UZr5C6 (space group C2/m), (131) surface plane by r²SCAN => work function φ 3.26 eV
Bi5S7 (space group C2/m), (201) surface plane by r2SCAN+rVV10 => work function φ 3.97 eV
Y3Sb2Te (space group Immm), (010) surface plane by r2SCAN+rVV10 => work function φ 3.25 eV
SrIrAs2 (space group Cmcm), (131) surface plane by r²SCAN => work function φ 3.84 eV
Th5Cu6 (space group Cmmm), (131) surface plane by r²SCAN => work function φ 3.43 eV
Mn2AgZn9 (space group P4/mmm), (111) surface plane by r²SCAN => work function φ 4.23 eV
CaNb2N3 (space group P63/mcm), (10-10) surface by r²SCAN => work function φ 2.82 eV
La4Te2I3 (space group P-3m1), (0001) surface plane by r2SCAN+rVV10 => work function φ 3.74 eV
TiVW2 (space group Immm), (010) surface plane by r²SCAN => work function φ 4.77 eV
Ag6Cd (space group R-3), (21-31) surface plane by r²SCAN => work function φ 4.34 eV
HfAu2 (space group I4/mmm), (001) surface plane by r²SCAN => work function φ 5.28 eV
In5Te3 (space group Cmcm), (112) surface by r2SCAN+rVV10 => work function φ 4.47 eV
CaGeN (space group P4/nmm), (210) surface plane by r²SCAN => work function φ 2.97 eV
A15 Nb3Ge, (221) surface plane by r²SCAN => work function φ 3.81 eV
Y2CoAl8 (space group P4/mmm), (113) surface, no spin by r²SCAN => work function φ 4.15 eV
Y3CBi (space group Cmmm), (100) surface plane by r2SCAN+rVV10 => work function φ 3.04 eV